Within r2SCAN, a Ge DB (Si3≡Ge•) near the relaxed-Si₀.₇₅Ge₀.₂₅(001)/SiO₂ interface (0.5 Å into the Si0.75Ge0.25 from interface 2, total charge 0, reaction: Ge• + H2O → Ge-OH + H) (remark: one path at one site in one model; the released atom ends up bonded, not free; the reactants have a lower arrangement; not checked against measurements) is found to have an energy change from the isolated neutral dangling bond and gaseous H₂O to the initial state of -0.05 eV.